{"compound": "BiBr2F", "space_group": "No. 71", "system": "interstitial phosphorus atom", "method": "the study of a defect in DD-RSH-CAM (with r2SCAN+rVV10's lattice and size correction)", "defect's donor level by DD-RSH-CAM, below the conduction-band bottom [eV]": 1.61, "defect's acceptor level by DD-RSH-CAM, above the valence-band top [eV]": 2.67, "defect's deepest level by DD-RSH-CAM, from the nearer band edge [eV]": 1.61}